VTa2C3 (P-3m1) by LAK -> density of states within about 0.2 eV of the Fermi energy 0.399 states/eV per atom
shandite-type Ni3Sn2S2 (R-3m) by RPBE -> density of states within about 0.2 eV of the Fermi energy 0.508 states/eV per atom
rock-salt titanium monocarbide (No. 225) by AM05 -> density of states within about 0.2 eV of the Fermi energy 0.152 states/eV per atom, mean magnitude of the group velocity on the Fermi surface 5.569 10⁵ m/s, ħω_p (directional average) 3.551 eV, ρ$_{0λ}$ averaged over transport directions 24.04 10⁻¹⁶ Ω m²
MgScGe (No. 194) by SCAN -> density of states within about 0.2 eV of the Fermi energy 0.442 states/eV per atom